Simulation summary

Compound  Symmetry  System  Method  Remark  Result
cubic Y2O3  Ia-3  Ta on Y's site, on the 24d site with 6 O neighbours at a mean 2.28 Å, in the growth that favours it most, with chemical potentials relative to the elements of 0 eV for Ta and -2.59 eV for Y  r2SCAN with HSE06 band edges  not checked against measurements  charge-state +2 formation energy (E_F at the VB maximum) -7.15 eV; charge-state +1 formation energy (E_F at the VB maximum) -2.52 eV; charge-state 0 formation energy (E_F at the VB maximum) 2.09 eV; charge-state -1 formation energy (E_F at the VB maximum) 7.24 eV; charge-state -2 formation energy (E_F at the VB maximum) 12.92 eV; midgap formation energy -1.49 eV
cubic boron arsenide  F-43m  substitutional zirconium impurity at the boron site, growth conditions chosen to minimise the dopant's formation energy, chemical potentials of -2.88 eV (Zr) and -0.24 eV (B) referenced to the elements  r2SCAN with HSE06 band edges  not checked against measurements  charge-state +1 formation energy (E_F at the VB maximum) 5.39 eV; charge-state -1 formation energy (E_F at the VB maximum) 8.62 eV; midgap formation energy 6.31 eV
4H-silicon carbide  P6_3mc  substitutional lithium impurity at the carbon site, at the 2a Wyckoff position, CN = 4 (Si), d_avg = 1.89 Å, growth conditions most favourable for incorporation, Δμ(Li) = -0.42 eV, Δμ(C) = -0.59 eV, zero = pure element  r2SCAN with HSE06 band edges  not checked against measurements  charge-state +2 formation energy (E_F at the VB maximum) 2.66 eV; charge-state +1 formation energy (E_F at the VB maximum) 4.27 eV; charge-state 0 formation energy (E_F at the VB maximum) 6.35 eV; charge-state -1 formation energy (E_F at the VB maximum) 8.62 eV; charge-state -2 formation energy (E_F at the VB maximum) 12.35 eV; midgap formation energy 5.80 eV
zinc-blende BP  F-43m  interstitial Mg, in the growth that favours it most, with chemical potentials relative to the elements of -0.91 eV for Mg  r2SCAN with HSE06 band edges  a lower state may be missing; not checked against measurements  charge-state +2 formation energy (E_F at the VB maximum) 4.12 eV; charge-state +1 formation energy (E_F at the VB maximum) 5.76 eV; midgap formation energy 6.08 eV
ceria (cerium dioxide)  Fm-3m  substitutional indium impurity at the cerium site, growth conditions chosen to minimise the dopant's formation energy, chemical potentials of -2.98 eV (In) and -8.97 eV (Ce) referenced to the elements  r2SCAN with HSE06 band edges  not checked against measurements  charge-state +2 formation energy (E_F at the VB maximum) 0.43 eV; charge-state +1 formation energy (E_F at the VB maximum) 1.26 eV; charge-state 0 formation energy (E_F at the VB maximum) 2.88 eV; charge-state -1 formation energy (E_F at the VB maximum) 3.59 eV; midgap formation energy 1.78 eV
Si2ON2  Cmc21  As on N's site, in the growth that favours it most, with chemical potentials relative to the elements of -0.09 eV for As and -2.18 eV for N  r2SCAN with HSE06 band edges  not converged with the cell's size; an unsure finite-size correction; not checked against measurements  charge-state +2 formation energy (E_F at the VB maximum) 1.52 eV
2H-tungsten disulfide  P6_3/mmc  interstitial ruthenium atom, Δμ_i = 0 for all elements, relative to the elemental phases  HSE06  a lower state may be missing; a hybrid suits this metal reservoir poorly; not checked against measurements  charge-state -2 formation energy (E_F at the VB maximum) 5.40 eV
carbon  Fd-3m  zirconium on a lattice site, growth conditions chosen to minimise the dopant's formation energy, chemical potentials of -2.13 eV (Zr) and 0.12 eV (C) referenced to the elements  r2SCAN with HSE06 band edges  not converged with the cell's size; an unsure finite-size correction; not checked against measurements  charge-state +2 formation energy (E_F at the VB maximum) 15.44 eV
ordered PbZr0.5Ti0.5O3  R3m  interstitial chromium atom, growth conditions chosen to minimise the dopant's formation energy, Cr chemical potential -2.4 eV referenced to the element  r2SCAN with HSE06 band edges  a lower state may be missing; an unsure finite-size correction; not checked against measurements  charge-state +6 formation energy (E_F at the VB maximum) -5.66 eV
rutile magnesium fluoride  -  interstitial carbon atom, Δμ_i = 0 for all elements, relative to the elemental phases  HSE06  a lower state may be missing; the guest may have taken a host atom's site; not checked against measurements  charge-state -3 formation energy (E_F at the VB maximum) 33.58 eV
h-boron nitride  -  interstitial nickel atom, growth conditions chosen to minimise the dopant's formation energy, Ni chemical potential 0 eV referenced to the element  r2SCAN+rVV10 with HSE06 band edges  a lower state may be missing; an unsure finite-size correction; not checked against measurements  charge-state +2 formation energy (E_F at the VB maximum) -0.14 eV
hafnon (hafnium silicate)  -  substitutional magnesium impurity at the hafnium site, growth conditions chosen to minimise the dopant's formation energy, chemical potentials of -5.11 eV (Mg) and -9.38 eV (Hf) referenced to the elements  r2SCAN with HSE06 band edges + a polaron self-interaction correction  not checked against measurements  charge-state -1 formation energy (E_F at the VB maximum) 5.64 eV
CuAu-ordered Ga0.5Al0.5As  -  substitutional lithium impurity at the gallium site, chemically ordered alloy, growth conditions giving the lowest formation energy, Δμ(Li) = -1.15 eV, Δμ(Ga) = -0.89 eV with respect to elemental Li and Ga  r2SCAN with HSE06 band edges  not checked against measurements  charge-state -1 formation energy (E_F at the VB maximum) 2.48 eV; charge-state -2 formation energy (E_F at the VB maximum) 2.88 eV; midgap formation energy 1.03 eV
monoclinic ZrO2  P21/c  interstitial P, in the growth that favours it most, with chemical potentials relative to the elements of 0 eV for P  r2SCAN with HSE06 band edges  a lower state may be missing; not checked against measurements  charge-state +3 formation energy (E_F at the VB maximum) -5.37 eV; charge-state +2 formation energy (E_F at the VB maximum) -1.86 eV; charge-state +1 formation energy (E_F at the VB maximum) 0.74 eV; charge-state -1 formation energy (E_F at the VB maximum) 8.76 eV; charge-state -2 formation energy (E_F at the VB maximum) 13.48 eV; charge-state -3 formation energy (E_F at the VB maximum) 17.28 eV
ordered In0.75Al0.25As  P-43m  interstitial magnesium atom, atomically ordered alloy, growth limit most favourable to defect formation, magnesium chemical potential of -0.82 eV measured from the element  r2SCAN+rVV10 with HSE06 band edges + a hydrogenic model with r2SCAN's band mass  a lower state may be missing; not checked against measurements  charge-state +1 formation energy (E_F at the VB maximum) 0.75 eV; charge-state 0 formation energy (E_F at the VB maximum) 1.78 eV
ordered Hf0.5Zr0.5O2  Cmmm  interstitial silicon atom, growth conditions chosen to minimise the dopant's formation energy, Si chemical potential -0.02 eV referenced to the element  r2SCAN with HSE06 band edges  a lower state may be missing; the host itself is unstable; the chemical potentials are unsure; not checked against measurements  charge-state -4 formation energy (E_F at the VB maximum) 23.04 eV
gallium phosphide  -  interstitial nitrogen atom, growth conditions chosen to minimise the dopant's formation energy, N chemical potential -1.03 eV referenced to the element  r2SCAN with HSE06 band edges  a lower state may be missing; not checked against measurements  charge-state +1 formation energy (E_F at the VB maximum) 3.20 eV; charge-state 0 formation energy (E_F at the VB maximum) 3.52 eV; charge-state -1 formation energy (E_F at the VB maximum) 4.93 eV; midgap formation energy 3.52 eV
α-gallium(III) oxide  R-3c  substitutional tantalum impurity at the gallium site, growth conditions chosen to minimise the dopant's formation energy, chemical potentials of -2.61 eV (Ta) and -0.17 eV (Ga) referenced to the elements  r2SCAN with HSE06 band edges + a polaron self-interaction correction  not checked against measurements  charge-state +1 formation energy (E_F at the VB maximum) -1.95 eV
alpha-quartz GeO2  P3121  interstitial Ta, in the growth that favours it most, with chemical potentials relative to the elements of -4.21 eV for Ta  r2SCAN with HSE06 band edges  a lower state may be missing; the guest may have taken a host atom's site; not checked against measurements  charge-state +1 formation energy (E_F at the VB maximum) -0.09 eV
C-type dysprosia  -  interstitial zinc atom, growth conditions chosen to minimise the dopant's formation energy, Zn chemical potential 0 eV referenced to the element  r2SCAN with HSE06 band edges  a lower state may be missing; the guest's 4f shell is frozen; not checked against measurements  charge-state +2 formation energy (E_F at the VB maximum) -3.76 eV; charge-state +1 formation energy (E_F at the VB maximum) 0.69 eV; charge-state 0 formation energy (E_F at the VB maximum) 4.60 eV; charge-state -1 formation energy (E_F at the VB maximum) 9.42 eV; charge-state -2 formation energy (E_F at the VB maximum) 14.68 eV; midgap formation energy 1.69 eV
ordered Sc0.125Al0.875N  Cm  substitutional hydrogen impurity at the nitrogen site, chemically ordered alloy, 4b position with a first shell of 3 Al and 1 Sc at a mean radius of 1.91 Å, growth most favourable to this defect, μ − μ_element = -0.71 eV for H and -3.05 eV for N  r2SCAN with HSE06 band edges  the host itself is unstable; the chemical potentials are unsure; not checked against measurements  charge-state +2 formation energy (E_F at the VB maximum) -3.57 eV; charge-state +1 formation energy (E_F at the VB maximum) -0.69 eV; charge-state 0 formation energy (E_F at the VB maximum) 2.48 eV; charge-state -1 formation energy (E_F at the VB maximum) 6.64 eV; charge-state -2 formation energy (E_F at the VB maximum) 11.54 eV; midgap formation energy 1.78 eV
calcium fluoride  Fm-3m  interstitial chlorine atom, growth conditions chosen to minimise the dopant's formation energy, Cl chemical potential -1.2 eV referenced to the element  r2SCAN with HSE06 band edges  a lower state may be missing; not checked against measurements  charge-state +1 formation energy (E_F at the VB maximum) 1.91 eV; charge-state 0 formation energy (E_F at the VB maximum) 5.08 eV; charge-state -1 formation energy (E_F at the VB maximum) 7.58 eV; midgap formation energy 2.86 eV
aluminum nitride  -  substitutional iron impurity at the aluminum site, growth conditions chosen to minimise the dopant's formation energy, chemical potentials of 0 eV (Fe) and -2.23 eV (Al) referenced to the elements  r2SCAN with HSE06 band edges  the defect may not keep this charge in a larger cell; an unsure finite-size correction; not checked against measurements  charge-state +3 formation energy (E_F at the VB maximum) 0.12 eV
Cu2O  Pn-3m  interstitial Zn, with the pure elements as reservoirs  HSE06  a lower state may be missing; the guest may have taken a host atom's site; not checked against measurements  charge-state +2 formation energy (E_F at the VB maximum) 1.11 eV
tetragonal tin monoxide  -  substitutional silver impurity at the tin site, growth conditions chosen to minimise the dopant's formation energy, chemical potentials of 0 eV (Ag) and 0 eV (Sn) referenced to the elements  r2SCAN+rVV10 with HSE06 band edges  an unsure finite-size correction; not converged with the cell's size; not checked against measurements  charge-state -1 formation energy (E_F at the VB maximum) 1.69 eV; midgap formation energy 1.55 eV
β-silicon nitride  -  substitutional potassium impurity at the silicon site, growth conditions chosen to minimise the dopant's formation energy, chemical potentials of -0.47 eV (K) and -1.6 eV (Si) referenced to the elements  r2SCAN with HSE06 band edges  not converged with the cell's size; an unsure finite-size correction; not checked against measurements  charge-state -3 formation energy (E_F at the VB maximum) 15.05 eV
2H-tungsten diselenide  P6_3/mmc  substitutional sodium impurity at the tungsten site, growth conditions chosen to minimise the dopant's formation energy, chemical potentials of -2 eV (Na) and -1.8 eV (W) referenced to the elements  r2SCAN+rVV10 with HSE06 band edges  not checked against measurements  charge-state 0 formation energy (E_F at the VB maximum) 4.03 eV; charge-state -1 formation energy (E_F at the VB maximum) 4.54 eV; charge-state -2 formation energy (E_F at the VB maximum) 5.48 eV; charge-state -3 formation energy (E_F at the VB maximum) 7.08 eV; midgap formation energy 3.79 eV
2H-molybdenum diselenide  -  substitutional gallium impurity at the molybdenum site, growth conditions chosen to minimise the dopant's formation energy, chemical potentials of -1.74 eV (Ga) and -2.27 eV (Mo) referenced to the elements  r2SCAN+rVV10 with HSE06 band edges  not checked against measurements  charge-state +1 formation energy (E_F at the VB maximum) 3.70 eV; charge-state 0 formation energy (E_F at the VB maximum) 3.38 eV; charge-state -1 formation energy (E_F at the VB maximum) 3.91 eV; charge-state -2 formation energy (E_F at the VB maximum) 4.89 eV; charge-state -3 formation energy (E_F at the VB maximum) 6.24 eV; midgap formation energy 3.22 eV
gallium arsenide  -  interstitial titanium atom, growth conditions chosen to minimise the dopant's formation energy, Ti chemical potential -1.32 eV referenced to the element  r2SCAN with HSE06 band edges  a lower state may be missing; not checked against measurements  charge-state +2 formation energy (E_F at the VB maximum) 1.67 eV; charge-state +1 formation energy (E_F at the VB maximum) 2.10 eV; midgap formation energy 2.78 eV
gallium antimonide  -  substitutional titanium impurity at the gallium site, growth conditions chosen to minimise the dopant's formation energy, chemical potentials of -1.04 eV (Ti) and -0.25 eV (Ga) referenced to the elements  r2SCAN+rVV10 with HSE06 band edges  an unsure finite-size correction; the defect may not keep this charge in a larger cell; not checked against measurements  charge-state -2 formation energy (E_F at the VB maximum) 4.06 eV
ordered Ge0.25Si0.75  P-4m2  substitutional vanadium impurity at the germanium site, chemically ordered alloy, growth conditions giving the lowest formation energy, Δμ(V) = -1.39 eV, Δμ(Ge) = 0 eV with respect to elemental V and Ge  r2SCAN with HSE06 band edges  not checked against measurements  charge-state 0 formation energy (E_F at the VB maximum) 4.01 eV; charge-state -1 formation energy (E_F at the VB maximum) 4.23 eV; charge-state -2 formation energy (E_F at the VB maximum) 5.83 eV; midgap formation energy 3.76 eV
α-germanium telluride  R3m  substitutional gold impurity at the germanium site, Δμ_Au = 0 eV, Δμ_Ge = 0 eV, relative to the elemental phases  r2SCAN+rVV10 with HSE06 band edges + a hydrogenic model with r2SCAN's band mass  not checked against measurements  charge-state 0 formation energy (E_F at the VB maximum) 0.42 eV